Simulation summary

Li₃Nd₂(BO₃)₃ (space group P2₁/c, monoclinic); r2SCAN shifted to the HSE06 gap (remark: 4f levels left out); photon energy at which the direct absorption coefficient reaches 1 μm⁻¹: 6.58 eV; calculated absorption onset energy minus bandgap: 0.11 eV; photon energy at which the direct absorption coefficient reaches 10 μm⁻¹: 7.54 eV; direct optical absorption coefficient α at λ = 589 nm: 0.00 per μm; theoretical maximum power conversion efficiency of a 0.5 μm thick solar cell from direct absorption: 0.0 %
Na₃Ce₂AcS₆ (space group C2/m, monoclinic); r2SCAN+rVV10 shifted to the HSE06 gap; photon energy at which the direct absorption coefficient reaches 1 μm⁻¹: 3.11 eV; calculated absorption onset energy minus bandgap: 0.05 eV; photon energy at which the direct absorption coefficient reaches 10 μm⁻¹: 5.34 eV; direct optical absorption coefficient α at λ = 589 nm: 0.00 per μm; theoretical maximum power conversion efficiency of a 0.5 μm thick solar cell from direct absorption: 2.8 %